DFT results

| Crystal | System | Functional | Remark | ETS(covered) − ETS(clean), both relative to the gas phase [eV] |
|---|---|---|---|---|
| reaction Ru(chd)(CO)3* → Ru(CO)3* + chd* on Ru(0001) precovered with 7.5 NH per nm² | 1.59 nm² cell, chd: 1,3-cyclohexadiene | r2SCAN+rVV10//rev-vdW-DF2 | the same calculation in rev-vdW-DF2 missed its lab check on clean surfaces' barriers; only an estimate, as no saddle converged; the clean surface's value is doubtful | 1.34 |